Simulation summary

At the G0W0@r2SCAN + r2SCAN relaxation energies level, Cu_Hf in m-HfO2 (remark: less sure for a partly filled d or f shell; the host's gap may be too narrow; not converged with the cell's size; not checked against measurements) shows a transition level above valence band (+2/+1) of 0.40 eV and a transition level above valence band (-2/-3) of 4.86 eV.

At the dielectric-dependent range-separated hybrid r2SCAN level, Ir on Pt's site beside a vacancy of Se in free-standing monolayer 1T-PtSe2 (remark: such values missed their lab check) shows a transition level above valence band (+1/0) of 0.49 eV, a transition level below conduction band (+1/0) of 1.98 eV, a transition level relative to the vacuum level (+1/0) of -5.95 eV, a transition level above valence band (0/-1) of 1.45 eV, a transition level below conduction band (0/-1) of 1.02 eV and a transition level relative to the vacuum level (0/-1) of -4.99 eV.

According to r²SCAN, the (H_i + B_Ga) complex in GaAs (lowest-energy configuration for each charge state) has a transition level above valence band (0/-1) of 0.37 eV, a pressure coefficient of the transition level's height above the valence band (0/-1) of -35 meV/GPa and a pressure coefficient of the transition level's depth below the conduction band (0/-1) of 146 meV/GPa.

According to r2SCAN+rVV10, an adatom of H on free-standing monolayer SnSe (puckered) (remark: such values missed their lab check) has a transition level above valence band (+1/-1) of 0.66 eV, a transition level below conduction band (+1/-1) of 0.73 eV and a transition level relative to the vacuum level (+1/-1) of -4.00 eV.

According to r²SCAN, vanadium (V, which isn't a vacancy) on Si's site in diamond cubic Si in Fd-3m (in its lowest form at each charge) (remark: the spin is unsure) has a transition level above valence band (0/-1) of 0.09 eV, a pressure coefficient of the transition level's height above the valence band (0/-1) of 2 meV/GPa and a pressure coefficient of the transition level's depth below the conduction band (0/-1) of -20 meV/GPa.

At the HSE06 level, the (V_Ga + Si_In) complex in CuAu-I ordered In0.5Ga0.5As in P-4m2, No. 115 (chemically ordered alloy, most stable configuration at every charge state) (remark: not checked against measurements) shows a transition level above valence band (-1/-2) of 0.38 eV, a pressure coefficient of the transition level's height above the valence band (-1/-2) of -10 meV/GPa and a pressure coefficient of the transition level's depth below the conduction band (-1/-2) of 114 meV/GPa.

According to DD-r2SCAN, Rh_i in 4H-SiC in P6_3mc, No. 186 (total spin moment of 2 μB in the +1 charge state and 1 μB in the 0 charge state, with a metastable structure in the +1 charge state) has a transition level above valence band (+1/0) of 0.99 eV and a transition level below conduction band (+1/0) of 2.52 eV.

According to G0W0@r2SCAN + r2SCAN relaxation energies, As on Al's site in alpha-AlF3 in R-3c (remark: an unsure finite-size correction; the host's gap may be too narrow; not converged with the cell's size; not checked against measurements) has a transition level above valence band (+2/0) of 5.48 eV and a transition level above valence band (-2/-3) of 11.97 eV.